Calculated properties

CsKAl2Te4 (space group C2) was studied in r2SCAN, where its mean distance from Cs to its 8 nearest neighbours equals 3.986 Å and its mean distance from K to its 8 nearest neighbours equals 3.981 Å.